Q: What does MACE-MPA-0 (machine-learned potential) give for Na2CuAsSe4 (I-42m, no. 121) (remark: without LO-TO splitting)?
A: The highest Γ-point phonon frequency is 241 cm⁻¹.

Task: estimate the vdW-DF-cx result for TaNi5 (Cmmm, no. 65).
Answer: DOS near E_F (about ±0.2 eV) 0.785 states/eV per atom